{"formula": "Mg₅Sb", "sg": "Cmmm, no. 65", "case": "(100) facet, t_film = 8.9 Å", "xc": "HSE06", "remark": "doubtful: the k-mesh, or the interpolation on it, may be too coarse", "density of states within about 0.2 eV of the Fermi level [states/eV per atom]": 0.359}